1. Ba<sub>2</sub>GaSn<sub>2</sub> in C2/m: r2SCAN meta-GGA V/N 34 Å³ per atom
2. K<sub>6</sub>O(AsO<sub>4</sub>)Cl in F-43m: r2SCAN meta-GGA V/N 23 Å³ per atom
3. KCdFeCl5 in C2/c: r2SCAN+U+rVV10 V/N 27 Å³ per atom
4. ZrNbAg<sub>2</sub>Ge<sub>4</sub> in P4mm: r2SCAN meta-GGA V/N 17 Å³ per atom